Computed values

r²SCAN gives Fe interstitial near the Si(001) interface with Si₄O₅N₂ (0.2 Å into the Si from interface 2, bonded to 1 N + 4 Si at charge +2, bonded to 1 N + 5 Si at charge -1) (remark: one site in one model; includes a wider rearrangement of the stack; not converged with the cell's size) an effective U for charge state +1 of 1.55 eV, an effective U for charge state 0 of 0.49 eV and an effective U for charge state -1 of 0.10 eV.